{"compound": "Ru6MoW", "space_group": "P-6m2, no. 187", "system": "under biaxial strain of +1% in the (0001) plane", "method": "PET-OMat-S (machine-learned potential)", "energy relative to the unstrained cell [meV/atom]": 4.731, "mean in-plane stress, positive in tension [GPa]": 5.211}
{"compound": "In2SeS", "space_group": "P-6m2, no. 187", "system": "under biaxial strain of -1.5% in the (0001) plane", "method": "PBE+D3(BJ)", "energy relative to the unstrained cell [meV/atom]": 3.412, "mean in-plane stress, positive in tension [GPa]": -1.299}
{"compound": "WTe2", "system": "free-standing 2D crystal, uniaxial strain of -0.8% in the sheet plane, transverse to the shortest primitive vector", "method": "PET-OMat-S (machine-learned potential)", "energy relative to the unstrained cell [meV/atom]": 0.474, "uniaxial stress, positive in tension [N/m]": -0.585}
{"compound": "CuSb2GaTe5", "space_group": "P3m1, no. 156", "system": "under biaxial strain of +3.6% in the (0001) plane", "method": "PBE+D3(BJ)", "remark": "doubtful", "energy relative to the unstrained cell [meV/atom]": 14.62}
{"compound": "w-BN", "space_group": "P6_3mc, no. 186", "system": "+3% [11-20] uniaxial strain, lateral dimensions fixed", "method": "DFT-PBEsol", "energy relative to the unstrained cell [meV/atom]": 14.68, "uniaxial stress, positive in tension [GPa]": 25.82}
{"compound": "RbCuTiN2", "space_group": "P-4m2", "system": "-1.6% biaxial strain in the (110) plane", "method": "PET-OMat-S+D3(BJ) (machine-learned potential)", "energy relative to the unstrained cell [meV/atom]": 5.047, "mean in-plane stress, positive in tension [GPa]": -3.243}
{"compound": "Hg2STe", "space_group": "P3m1, no. 156", "system": "under biaxial strain of +0.5% in the (0001) plane", "method": "DFT-PBEsol", "energy relative to the unstrained cell [meV/atom]": 0.340, "mean in-plane stress, positive in tension [GPa]": 0.382}
{"compound": "Al4TeSe2S", "space_group": "P3, no. 143", "system": "under biaxial strain of -1% in the (0001) plane", "method": "PET-OMat-S+D3(BJ) (machine-learned potential)", "energy relative to the unstrained cell [meV/atom]": 1.725, "mean in-plane stress, positive in tension [GPa]": -1.108}
{"compound": "TiSnBa2O6", "space_group": "Amm2, no. 38", "system": "+1.5% [001] uniaxial strain, lateral dimensions fixed", "method": "PET-OMAD-S (machine-learned potential)", "energy relative to the unstrained cell [meV/atom]": 2.018, "uniaxial stress, positive in tension [GPa]": 3.127}
{"compound": "AlGaMn2Ge2", "space_group": "P4mm, no. 99", "system": "under biaxial strain of -2.4% in the (110) plane", "method": "DFT-r2SCAN", "remark": "doubtful: it includes the strain energy of another functional's geometry", "energy relative to the unstrained cell [meV/atom]": 36.95}
{"compound": "In3Ga3As5Sb", "space_group": "Cm", "system": "+2.25% uniaxial strain along [010]", "method": "DFT-PBE", "energy relative to the unstrained cell [meV/atom]": 3.054, "uniaxial stress, positive in tension [GPa]": 1.637}
{"compound": "β-PbO", "space_group": "Pbcm", "system": "+6.75% shear strain between [001] and [100]", "method": "PBE+D3(BJ)", "energy relative to the unstrained cell [meV/atom]": 2.217, "shear stress [GPa]": 0.562}